Computed values

Compound, Space group, Functional, Result
CsK2AuO2, Pnma, r²SCAN, energy above the hull (EAH) 0.0 meV/atom; atomization energy per atom 3.08 eV per atom; calculated density 5.12 g cm⁻³; ΔHf (incl. SOC) -1.166 eV per atom
LaRhPdGa2, P4/nmm, r²SCAN, "resistivity × MFP, worst axis 28.5 ×10⁻¹⁶ Ω m²"